First-principles data

- TiNiZn4Cd2 (#123), using the MnNiZn4Cd2 cell parameters: DFT-PBEsol calculated energy gap 0.0 eV
- CdSc4Sb4Se (#160): DFT-r2SCAN (remark: doubtful) mh* (harmonic average over directions) 1.652 m₀
- ZrTaCSn (#164): DFT-r2SCAN atomic volume 17 Å³/atom
- AuGa2PSe2 (#119): WC R at 589 nm 32.84 %, refractive index at 589 nm 3.470, extinction coefficient k at 589 nm 0.828, refractive index at 193 nm 1.838, extinction coefficient k at 193 nm 2.625
- Li2HfBr6 (#162): rev-vdW-DF2 atomic volume 27 Å³/atom
- Mg2ZnSn3O6 (#8): MACE-MPA-0 (machine-learned potential) VRH shear modulus G 23.80 GPa, Hill Young's modulus EH 64.66 GPa, Poisson's ratio νH in the Hill approximation 0.358, longitudinal wave velocity of the polycrystalline aggregate 4.858 km s⁻¹, shear sound speed (polycrystalline) 2.282 km s⁻¹, ΘD (elastic) 296.6 K
- Ni2Co7 (#71), using the Ni2Cu7 cell parameters: r²SCAN+rVV10 total magnetic moment per atom 1.6 Bohr magnetons per atom
- Mo2CrRuN4 (#164): MACE-MPA-0 (machine-learned potential) (remark: doubtful: the cell is unstable against strain in DFT) incompressibility 334 GPa